Calculated properties

With DD-r2SCAN, we obtain for the H_i defect in fluorite calcium difluoride (net spin 1 μB at charge 0 and 0 μB at charge -1) (remark: one charge is never the lowest (negative U); such values missed their lab check) a vertical PL energy, conduction band electron captured by the defect at q = 0 of 2.45 eV, a Franck-Condon photoionization energy for electron release from charge -1 of 6.91 eV, a vertical photoluminescence energy for hole capture at charge -1 of 5.85 eV and an E_abs for hole photoemission to the valence band from q = 0 (vertical) of 10.31 eV.
Calculations on B on Si's site next to a vacancy of Si in zinc-blende SiGe (F-43m) (an ordered alloy, net spin 2 μB at charge -1 and 1 μB at charge -2) with DD-r2SCAN (remark: the spin is unsure; the pair isn't bound at some charges; such values missed their lab check) yield a vertical PL energy, conduction band electron captured by the defect at q = -1 of 0.20 eV, a Franck-Condon photoionization energy for electron release from charge -2 of 0.47 eV, a vertical photoluminescence energy for hole capture at charge -2 of 0.63 eV and an E_abs for hole photoemission to the valence band from q = -1 (vertical) of 0.90 eV.
Calculations on the (F_O + Ba_Hf) complex in monoclinic hafnium dioxide (P21/c) (on the O site with 3 Hf neighbours at a mean 2.08 Å, net spin 1 μB at charge 0 and 0 μB at charge -1) with DD-r2SCAN (remark: one charge is never the lowest (negative U); the host also self-traps holes; such values missed their lab check) yield a vertical photoluminescence energy for hole capture at charge -1 of 0.52 eV and an E_abs for hole photoemission to the valence band from q = 0 (vertical) of 3.53 eV.
With HISS, we obtain for the Au_Zr defect in monoclinic zirconium oxide (P21/c) (net spin 1 μB at charge +2 and 0 μB at charge +1, in a metastable form at charge +1) (remark: such values missed their lab check) a vertical PL energy, conduction band electron captured by the defect at q = +2 of 3.92 eV.
Calculations on In on Ga's site next to interstitial N in wurtzite GaN (P63mc) (net spin 2 μB at charge +1 and 1 μB at charge 0, in a metastable form at charge 0) with DFT-r2SCAN (remark: the pair isn't bound at some charges; such energies were too low in their lab check) yield a vertical PL energy, conduction band electron captured by the defect at q = +1 of 0.05 eV, a Franck-Condon photoionization energy for electron release from charge 0 of 1.97 eV, a vertical photoluminescence energy for hole capture at charge 0 of 0.40 eV and an E_abs for hole photoemission to the valence band from q = +1 (vertical) of 2.31 eV.
With HISS, we obtain for the Ni_B defect in c-boron nitride (net spin 2 μB at charge -1 and 1 μB at charge -2) (remark: such values missed their lab check) a vertical PL energy, conduction band electron captured by the defect at q = -1 of 0.56 eV, a Franck-Condon photoionization energy for electron release from charge -2 of 1.51 eV, a vertical photoluminescence energy for hole capture at charge -2 of 5.14 eV and an E_abs for hole photoemission to the valence band from q = -1 (vertical) of 6.09 eV.
Calculations on the (C_N + B_Si) complex in beta-trisilicon tetranitride (P63/m) (on the N site with 3 Si neighbours at a mean 1.73 Å, net spin 0 μB at charge +2 and 1 μB at charge +1) with DD-r2SCAN (remark: such values missed their lab check) yield a vertical PL energy, conduction band electron captured by the defect at q = +2 of 4.20 eV and an E_abs for hole photoemission to the valence band from q = +2 (vertical) of 2.75 eV.
With DD-r2SCAN, we obtain for the P_In defect in indium monophosphide (net spin 0 μB at charge +2 and 1 μB at charge +1) (remark: such values missed their lab check) a vertical PL energy, conduction band electron captured by the defect at q = +2 of 0.23 eV, a Franck-Condon photoionization energy for electron release from charge +1 of 1.09 eV, a vertical photoluminescence energy for hole capture at charge +1 of 0.39 eV and an E_abs for hole photoemission to the valence band from q = +2 (vertical) of 1.25 eV.
With DD-r2SCAN, we obtain for the (Li_i + C_O) complex in quartz (silicon(IV) oxide) (P3221) (net spin 1 μB at charge +2 and 2 μB at charge +1, in a metastable form at charge +2) (remark: one charge is never the lowest (negative U); it has rearranged away from the named sites; the pair isn't bound at some charges; such values missed their lab check) a vertical PL energy, conduction band electron captured by the defect at q = +2 of 7.16 eV, a Franck-Condon photoionization energy for electron release from charge +1 of 10.12 eV, a vertical photoluminescence energy for hole capture at charge +1 of 0.46 eV and an E_abs for hole photoemission to the valence band from q = +2 (vertical) of 3.42 eV.
Calculations on Ga on Ge's site next to S on Ge's site in diamond-cubic Ge (Fd-3m) (net spin 0 μB at charge +1 and 1 μB at charge 0) with DFT-HSE06 (remark: depends on the cell's size; such energies were too low in their lab check) yield a vertical PL energy, conduction band electron captured by the defect at q = +1 of 0.18 eV, a Franck-Condon photoionization energy for electron release from charge 0 of 0.24 eV, a vertical photoluminescence energy for hole capture at charge 0 of 0.55 eV and an E_abs for hole photoemission to the valence band from q = +1 (vertical) of 0.62 eV.
With DFT-HSE06, we obtain for C on O's site in α-Al2O3 (R-3c) (net spin 1 μB at charge +3 and 0 μB at charge +2) (remark: it has rearranged away from the named sites; such energies were too low in their lab check) a vertical PL energy, conduction band electron captured by the defect at q = +3 of 4.07 eV, a Franck-Condon photoionization energy for electron release from charge +2 of 7.50 eV, a vertical photoluminescence energy for hole capture at charge +2 of 0.62 eV and an E_abs for hole photoemission to the valence band from q = +3 (vertical) of 4.05 eV.
Calculations on the Ti_Al defect in aluminium nitride (net spin 0 μB at charge +1 and 1 μB at charge 0) with DD-r2SCAN (remark: such values missed their lab check) yield a vertical PL energy, conduction band electron captured by the defect at q = +1 of 1.81 eV, a Franck-Condon photoionization energy for electron release from charge 0 of 3.64 eV, a vertical photoluminescence energy for hole capture at charge 0 of 3.01 eV and an E_abs for hole photoemission to the valence band from q = +1 (vertical) of 4.84 eV.